Computed values

formula  method  remark  result
hydrogen interstitial (H_i) in amorphous In-Si oxide with In:Si = 5:1  HISS  a learned potential made the glass; not checked against measurements; leaves out levels buried in the valence band; some of its traps are shallow in r2SCAN, and may ionise in a larger cell  σ over sites of the occupied KS defect-level energy (q = -1, OH beside two trapped electrons) 0.45 eV
O vacancy in amorphous In2O3 (in cells of 150 atoms)  r2SCAN  a learned potential made the glass; probably too shallow; leaves out levels buried in the valence band; some of its traps are shallow in r2SCAN, and may ionise in a larger cell  scatter (standard deviation) over sites of the occupied Kohn-Sham defect level, q = 0 0.25 eV